First-principles data

Q: What does SevenNet-l3i5 (machine-learned potential) give for Bi₂LuNaO₆ in R3, No. 146?
A: The cell volume per atom is 15.1 Å³/atom.